Computed values

α-cristobalite SiO2(101) surface with 4.9 single silanol groups per nm², band of the Si-O stretch of OH bonded to Mo and Si (one mode per cell) at the reacting site after the step O-MoOCl3* + H → O-MoOCl2* + HCl (earlier: MoOCl4 binds at O-H and loses Cl as HCl), slab model with a cell area of 1.6 nm² by r²SCAN+rVV10 (remark: not checked against measurements; the product may have lower forms; less sure, as it couples to atoms that were held) => surface-normal component of the infrared intensity per cell 25 km/mol